Simulation summary

* CaCu₂F₁₂ [#115]: r2SCAN+rVV10 cell volume per atom 13 A^3/atom
* CeOsSi [#129]: r2SCAN Fermi-level density of states g(EF) in the presence of SOC 0.97 per eV per atom